Calculated properties

crystal	space group	system	method	result
α-As2Te3	C2/m	K on As's site, on the 4i site with 3 Te neighbours at a mean 2.67 Å	DD-RSH-CAM	closest potassium–tellurium distance, charge state 0 3.29 angstrom; K dopant offset from the lattice site at q = 0 0.63 angstrom; closest potassium–arsenic distance, charge state -2 3.20 angstrom; K dopant offset from the lattice site at q = -2 0.91 angstrom
alpha-MoTe2	-	K_Mo center	HSE06 hybrid DFT	closest potassium–tellurium distance, charge state 0 2.98 angstrom; K dopant offset from the lattice site at q = 0 0.36 angstrom; closest potassium–tellurium distance, charge state -1 3.00 angstrom; K dopant offset from the lattice site at q = -1 0.12 angstrom; closest potassium–tellurium distance, charge state -2 3.01 angstrom; K dopant offset from the lattice site at q = -2 0.05 angstrom